DFT results

Compound	Symmetry	Functional	Result
C20H10F8O4	P-1	HSE06	calculated band gap 3.29 eV
lanthanum bismuth fluoride (LaBi2F11)	Ibam	HSE06	calculated band gap with spin-orbit coupling 0.00 eV
AuTcBr6	C2/m	r2SCAN+rVV10	mean electron effective mass 1.60 electron masses
Mg3Rh2IrIn3 intermetallic	P-62m	r2SCAN	quadrupole coupling size (In) 132 MHz; highest NQR line (In) 20.5 MHz
Ag5BiS5	C2/m	r2SCAN	resistivity times mean free path along worst axis 45.8 ×10⁻¹⁶ Ω m²
AlSbO4 (aluminium antimonate)	I4_1md	r2SCAN shifted to the HSE06 gap	refractive index at 589 nm (across c) 1.86; refractive index at 589 nm (along c) 1.94
manganese iron aluminum silicide (MnFeAlSi)	I-4m2	r2SCAN	largest spin moment within a sphere 2.86 μB
K2In2Sb2O	C2/m	r2SCAN+rVV10 shifted to the HSE06 gap	refractive index at 589 nm (at 18° from a) 3.00; refractive index at 589 nm (at 13° from c) 3.70; refractive index at 589 nm (along b) 4.39